compound & symmetry & functional & remark & mixing energy relative to ZrNi$_4$Ga and ZrCu$_4$Ga in the F-43m structure [meV/atom] \\
\hline
ZrCu$_3$NiGa & R3m, #160 & HSE06 & doubtful: the cell and its end members may not have kept one structure & -61.70 \\